a silicon dangling bond with two O back-bonds and one Si back-bond near the SiO2/Si(001) interface (model no. 2) (0.9 Å into the amorphous SiO2 from interface 1, total charge 0, reaction: Si• + HCl → Si-Cl + H) was studied in RPBE (remark: one path at one site in one model; a route with other bond changes is lower; not checked against measurements), where its saddle-point energy relative to the neutral dangling bond and HCl at infinite separation equals 1.08 eV.